Simulation summary

Formula	Case	Theory	Remark	Isotropic ⁷³Ge hyperfine coupling a [MHz]	Axial ⁷³Ge hyperfine coupling b (A∥ = a + 2b) [MHz]
Ge	pair made of a substitutional nitrogen dopant and a vacancy (N_Ge–V_Ge), at the measured lattice, charge -2, spin 1/2, about Cs symmetry, nucleus: Ge with 4 Ge at 2.46 to 2.53 Å, 2.53 Å from the atom with the most spin, mean of 2 alike	r2SCAN on HSE06 geometries	probably depends on the cell's size; sensitive to the k-mesh; the isotropic part lacks core polarization	-29.6	-3.52